| formula | symmetry | case | functional | result |
|---|---|---|---|---|
| Cr3Cu | Cmmm | - | AM05 | density of states within about 0.2 eV of the Fermi level 0.825 states/eV per atom; mean Fermi velocity 3.727 10⁵ m/s |
| Hf4TiMo | Amm2 | external pressure of 8 GPa | HSE06 hybrid DFT | density of states within about 0.2 eV of the Fermi level 0.739 states/eV per atom |
| RhPt3 | Pm-3m | (001)-plane biaxial strain: -1.2% | r2SCAN meta-GGA | density of states within about 0.2 eV of the Fermi level 1.688 states/eV per atom; mean Fermi velocity 3.597 10⁵ m/s; energy relative to the unstrained cell 4.297 meV/atom; mean in-plane stress, positive in tension -4.008 GPa |
| Mn2Ge | P63/mmc | -3% uniaxial strain along [0001], other dimensions held | mBEEF | density of states within about 0.2 eV of the Fermi level 0.492 states/eV per atom; spin polarisation near the Fermi level -12.72 %; largest spin moment on one atom 3.321 μB |